Compound & Space group & Case & Method & Remark & Result \\
\hline
H₃PSe₄ & Cm, no. 8 & - & HSE06+D3 & - & volume per atom 24.3 Å³ per atom \\
FePdS2 & P-6m2 & -3% uniaxial strain along [0001], other dimensions held & DFT (r2SCAN) & doubtful & ΔE vs. the undeformed cell 19.16 meV/atom; stress along the uniaxial loading direction (positive for tension) -13.45 GPa \\